Calculated properties

r2SCAN predicts that SiTa$_{4}$Zn (P4/mcc) has a mean atomic volume of 16 Å3/atom.
r2SCAN+rVV10 gives Ac$_{3}$Cs$_{4}$LaS$_{8}$ (R$\bar{3}$m) a mean atomic volume of 34 Å3/atom.